First-principles data

At the r2SCAN+rVV10 level, a Ru (0001) coating on GaPO4 (01−12) shows an interfacial separation of 2.04 Å.
At the r2SCAN+rVV10 level, a Ti (0001) coating on MoSi2 (001) shows an interfacial separation of 1.93 Å.
According to r2SCAN+rVV10, Ru(0001) on SiC(110) (zinc blende structure) has an interfacial separation of 1.95 Å.
At the r2SCAN+rVV10 level, a Pt (111) coating on Sr-terminated SrVO3 (001) shows an interfacial separation of 2.96 Å.